Q: What does mBEEF give for Zn₃La₃Mg₆AsP₈ [P321, No. 150] (large pair separation) (remark: doubtful: it includes the strain energy of another functional's geometry)?
A: The defect pairing energy (negative when pairing is favourable) is 0.006 eV.

Q: What does DFT-r2SCAN give for the (110) surface of Hf4ZrCu [P4/mmm] (8.8 Å film)?
A: The WF is 3.9 eV.

Task: estimate the EAM (force field) result for Ta2Mo3 [P4/mmm].
Answer: elastic modulus C44 102.0 GPa, Poisson's ratio (Voigt–Reuss–Hill average) 0.317, aggregate compressional wave velocity VP 5.187 km/s, transverse elastic wave velocity in the polycrystal 2.683 km/s and elastic Debye temperature θD 351.4 K

Q: What does DFT-r2SCAN give for the (110) surface of HfTiAuCu [P4mm] (4.6 Å film)?
A: The surface energy γ is 1.8 J/m².

Q: What does DFT-r2SCAN give for a Ca-on-La substitution (Ca_La) in Sn₃La₄ [I4̄3d, No. 220] (doped with 6.25% calcium)?
A: The unit-cell edge length a is 9.836 Å, the average of the 9 shortest interatomic distances from the doping site is 3.547 Å and the ΔV_atom/V_atom is -0.349 %.

Task: estimate the DFT-PBEsol result for In2AlGa2As4Sb [Cm].
Answer: average volume per atom 26 A^3/atom

Task: estimate the BEEF-vdW result for a (112̄0)-oriented Zn₂CaSrSi₂ surface [P3̄m1, No. 164] (10.5 Å slab).
Answer: EA 3.7 eV

Q: What does MEAM (force field) give for a (0001)-oriented Ni₃W surface [P6₃/mmc, No. 194] (4.2 Å slab)?
A: The surface energy γ is 1.8 J/m².